Simulation summary

Q: What does HSE06 ΔSCF on r²SCAN+rVV10 geometries give for a C atom (in C12H33HfN4; bonded to 3 H and N; 1.6 Å above the adsorbate-free surface's top heavy atom; one of 2 alike) of reacted Hf(NEtMe)4 (turned into C12H33HfN4 (with H from the slab, on O)) on α-quartz SiO2(0001) with 9.7 geminal silanols per nm² (coverage 0.70 per nm²) (remark: not checked against measurements; other products may be lower)?
A: The C 1s core-level shift (CLS) vs. C bonded to 3 H and N in gas-phase TEMAH, averaged over 4 such atoms is -0.64 eV.